DFT results

We ran optB88-vdW on cadmium substituting for indium in hexagonal niobium indium gallium boride Nb₄InGaB₂ [#187] (1 in every 4 substituted) (remark: doubtful: it includes the strain energy of another functional's geometry) and found that its substitution energy is 0.60 eV.
We ran PET-OMat-S (machine-learned potential) on phosphorus substituting for selenium in orthorhombic Cd₂HgSeTe₂ [#36] (1 in every 6 substituted) and found that its substitution energy is 1.17 eV.
We ran PET-OMat-S+D3(BJ) (machine-learned potential) on mercury substituting for cadmium (site 3 of 5) in trigonal Cd₅ZnS₅Te [#156] (1 in every 20 substituted) and found that its substitution energy is 0.99 eV.
When Bi substituting for Sb in PdSbF6 [Fm-3m] (1 in 4) is calculated with MACE-MPA-0 (machine-learned potential), the substitution energy is 0.22 eV.
When phosphorus substituting for carbon (site 1 of 3) in trigonal tantalum niobium carbide Ta₄Nb₂C₃ [#156] (1 in every 12 substituted) is calculated with DFT (PBEsol), the substitution energy is 1.96 eV.
We ran DFT (PBEsol) on carbon substituting for selenium in cubic palladium selenide PdSe₂ [#205] (1 in every 16 substituted) and found that its substitution energy is 3.40 eV.
We ran HSE06+D3(BJ) on chlorine substituting for sulfur (site 1 of 3) in trigonal NbW₃S₃Se₅ [#156] (1 in every 9 substituted) and found that its substitution energy is 1.15 eV.
When technetium substituting for manganese in a sheet of manganese cobalt oxide Mn₂CoO₆ (1 in every 8 substituted) is calculated with r2SCAN+rVV10, the substitution energy is 1.80 eV.